First-principles data

Ga2S3 [I41md], -1% uniaxial strain along [001]; DFT (PBEsol); mean electron effective mass 0.28 m_e
YAuOS [Cmme], +2% (001) biaxial strain; GLLB-SC; mean electron effective mass 0.97 m_e
ZrTiNi2Si2 [P-4m2], at the lattice parameters of ZrTiPt2Si2; N12 (remark: doubtful); mean electron effective mass 0.70 m_e
Ca2ZnSO6 [R-3]; HSE06 hybrid DFT; mean electron effective mass 0.48 m_e
C8H9NSe [P-1]; r2SCAN+D3(BJ); mean electron effective mass 1.55 m_e
K4Cd4As2BiSb [I4mm]; r2SCAN meta-GGA; mean electron effective mass 0.19 m_e
ZnSiSbP [I212121]; vdW-DF3-opt2; mean electron effective mass 0.11 m_e
MgAgAlSe3 [Cm], -3% uniaxial strain along [010], other dimensions held; MS0; mean electron effective mass 0.19 m_e
PbIn2Te4 [I422]; r2SCAN meta-GGA; mean electron effective mass 0.17 m_e
Sr2SiGeH12 [R-3m], +2.4% (0001) biaxial strain, out-of-plane dimension fixed; SOGGA; mean electron effective mass 0.30 m_e
Ge2N2O [Cmc21], +3.38% shear strain between [100] and [010]; DFT-LDA; mean electron effective mass 0.32 m_e
AcInOS2 [P4/nmm]; HSE06 hybrid DFT; mean electron effective mass 1.09 m_e
C4H4N6S2 [C2/c], P = 8 GPa; vdW-DF2 (remark: doubtful); mean electron effective mass 3.14 m_e
Mg2CdI6 [C2/m], P = 4 GPa; rMS-RPBEl; mean electron effective mass 0.60 m_e
Pb3HfMn2O9 [P-3m1]; r2SCAN meta-GGA (remark: doubtful); mean electron effective mass 0.69 m_e
C2HgN2Se2 [C2/m], at the lattice parameters of C2HgN2S2; r2SCAN+D4 (remark: doubtful); mean electron effective mass 0.78 m_e